Computed values

optB88-vdW gives the (110) surface plane of chalcopyrite zinc tin diarsenide (10.3 Å thick film) an ionisation energy of 4.9 eV.

PBE gives a neutral S vacancy in CuS2 (space group Pa-3) (24-atom cell) a largest host-atom relaxation distance of 0.139 Å.

SCAN predicts that cubic Ti2CaSrO6 (space group Fm-3m) has a cell volume per atom of 12 Å3/atom.

r2SCAN predicts that the (100) surface of Te8Se (space group C2) (14.8 Å film) has a calculated energy gap of 0.7 eV.

PET-OMat-S (machine-learned potential) predicts that a neutral Hg vacancy (site 1 of 2) in Hg2ZnS3 (space group P3m1) (24-atom cell, from the pure elements) has a defect formation enthalpy ΔH_f of 2.3 eV.

PBE predicts that the (001) surface of MgTa2O6 (space group P42/mnm) (18.5 Å film) has an EA of 4.7 eV.

PBEsol predicts that rhombohedral ScY3O6 (space group R3) has a unit cell dimension a of 5.641 Å and a unit-cell parameter c of 14.66 Å.

PBEsol gives the (001) surface plane of orthorhombic Ti2ZrN3 (space group Immm) (13.9 Å thick film) an electron work function of 3.2 eV.

PBE gives sulfur at the nitrogen position in cubic indium mononitride (dopant: S, 25%) a unit cell dimension a of 5.301 Å, an average bond length at the dopant site (4 nearest neighbors) of 2.577 Å and a change in cell volume per atom of 15.52 %.

HSE06 predicts that silicon at the boron position in a sheet of AlBN2 (1 out of 8) has a calculated largest eigenvalue gap in the neighborhood of the Fermi level of 2.547 eV, a calculated ε(lowest unoccupied) − ε(highest occupied) of 1.655 eV, a total magnetization of the cell of 1 μB and a largest local magnetic moment (spin contribution) of 0.101 μB.

PBEsol predicts that the (010) surface of Na6ZnSn2 (space group C2/m) (5.4 Å film) has a surface energy σ of 0.3 J/m^2.

PBEsol predicts that the (001) surface plane of orthorhombic Ti3CN2 (space group Immm) (18.0 Å thick film) has a surface energy σ of 2.9 J/m^2.

PET-OMat-S (machine-learned potential) predicts that Se substituting for Te in Na2Te (space group Pnma) (1 in 8) has a substitution energy E_sub of -0.3 eV.

HSE06@PBE predicts that a two-dimensional (2D) nanosheet of t-barium tin tetrafluoride (1 ML) has an EA of 1.2 eV.

MACE-MPA-0 (machine-learned potential) gives a neutral carbon interstitial defect in α′-InAg3 (space group Pm-3m) (indium-rich, 32 atoms/cell) a defect formation enthalpy ΔH_f of 3.8 eV.

PET-MAD-S 1.6 (machine-learned potential) predicts that trigonal Ga5AlAs6 (space group P31m) has a Hill shear modulus of 40.13 GPa, a VRH-averaged elastic modulus E of 100.0 GPa and a mixing enthalpy with respect to P63mc GaAs and P63mc AlAs of 1.629 meV atom⁻¹.

PBEsol predicts that the (11-20) surface plane of rhombohedral Cd2SeTe (space group R3m) (6.7 Å thick film) has an ionisation energy of 5.4 eV.

PBEsol gives the (100) surface plane of C54 titanium disilicide (space group Fddd) (6.0 Å thick film) a surface energy σ of 2.4 J/m^2.

LDA predicts that the (001) surface plane of C54 titanium digermanide (8.8 Å thick film) has a DOS within ~0.2 eV of E_F of 0.948 states/eV per atom.

PBE predicts that rhombohedral Al2InScO6 (space group R3) has a unit cell dimension a of 5.151 Å and a unit-cell parameter c of 13.44 Å.

HSE06@PBE gives the (010) surface plane of monoclinic Al2GaIn2As5 (space group Cm) (4.1 Å thick film) a calculated energy gap of 2.3 eV.

PBEsol gives the (111) surface of L12 PrPt3 (space group Pm-3m) (4.7 Å film) a mean NN distance of 2.785 Å, a film thickness (nucleus to nucleus) of 2.944 Å and a minimum nearest-neighbour distance of 2.736 Å.

WC predicts that the (100) surface plane of tetragonal BiAlW (space group I4mm) (7.0 Å thick film) has an electron work function of 4.1 eV.

PBE predicts that the (10-10) surface plane of trigonal NbTa2C3 (space group P-3m1) (11.0 Å thick film) has a mean NN distance of 2.125 Å, a film thickness (nucleus to nucleus) of 9.744 Å and a minimum nearest-neighbour distance of 2.018 Å.